PBEsol on HSE06 geometries run on GaN, substitutional manganese impurity at the gallium site neighboring the gallium vacancy (MnGa–VGa), charge +1, spin 2, about C1 symmetry, nucleus: Ga with 4 N at 1.93 to 1.95 Å, 5.17 Å from the atom with the most spin (remark: a state with opposed spins is lower; the ground state is unsure; the isotropic part lacks core polarization) finished: A_iso(⁶⁹Ga) = -19.8 MHz, Ga-69 dipolar hyperfine constant A_dip (A∥ = A_iso + 2A_dip) = -0.48 MHz
PBEsol on HSE06 geometries run on β-Ga2O3 (C2/m, monoclinic), substitutional beryllium impurity at the gallium site neighboring the oxygen vacancy (BeGa–VO), charge 0, spin 1/2, on the Ga site with 4 O at a mean 1.84 Å and the O site with 3 Ga at a mean 1.91 Å, about Cs symmetry, nucleus: Ga with 5 O at 1.93 to 2.07 Å, with the most spin, mean of 2 alike (remark: this charge is never the stable one; the isotropic part lacks core polarization) finished: A_iso(⁶⁹Ga) = 1054 MHz, Ga-69 dipolar hyperfine constant A_dip (A∥ = A_iso + 2A_dip) = 24.6 MHz